DFT results

mBJ run on Mg₅HgO₆ [P6̄m2, #187] finished: strong-absorption onset (α = 10 μm⁻¹) = 6.191 eV, reflectivity at 589 nm = 5.638 %, refractive index n (λ = 589 nm) = 1.611, optical constant k at λ = 589 nm = 0.107, refractive index n (λ = 193 nm) = 1.804, optical constant k at λ = 193 nm = 0.208